Simulation summary

compound & symmetry & case & method & result \\
\hline
Sr3P4 & Fdd2 & - & HSE06 with spin–orbit coupling & 900 K thermoelectric power (TEP) without doping -442 μV/K \\
ordered Mg$_2$Ge$_{0.5}$Si$_{0.5}$ & P4/mmm, no. 123 & absolute temperature 300 K & r2SCAN meta-GGA & phonon frequency at 50% of cumulative κ$_{lat}$ (grain size 100 nm) 119 cm⁻¹; phonon frequency at 90% of cumulative κ$_{lat}$ (grain size 100 nm) 228 cm⁻¹ \\